Calculated properties

With DFT (r2SCAN), we obtain for InSnO3 (space group P-31m) a bulk modulus K of 91 GPa.
With BLYP, we obtain for CsYMnCl6 (space group P-31c) (remark: doubtful: it includes the strain energy of another functional's geometry) an energy difference ΔE with respect to the P312 ordered configuration of -0.048 meV atom⁻¹.